Computed values

Within PBEsol, monoclinic FeNi2Te4 in C2/m, monoclinic (+2% (001) biaxial strain) is found to have a density of states within about 0.2 eV of the Fermi level of 0.853 states/eV per atom, an energy relative to the unstrained cell of 8.364 meV/atom and a mean in-plane stress, positive in tension of 3.373 GPa. Within mBEEF, orthorhombic MgRhCuGa in Pmmm, orthorhombic is found to have a volume of 13.7 Å³ per atom. Within PBEsol, BaMgGa3 in I-4m2 is found to have a density of states within about 0.2 eV of the Fermi level of 0.353 states/eV per atom, a shear modulus (Hill average) of 32.30 GPa, a Young's modulus (Hill average) of 78.98 GPa, an elastic constant C11 of 76.33 GPa, an elastic constant C12 of 34.51 GPa and an elastic constant C13 of 31.98 GPa. Within PET-MAD-S 1.6 (machine-learned potential), TaSb2 in Immm (remark: doubtful: it relaxed to a cell whose proportions differ from the given one's by over 8%) is found to have a volume of 24.7 Å³ per atom.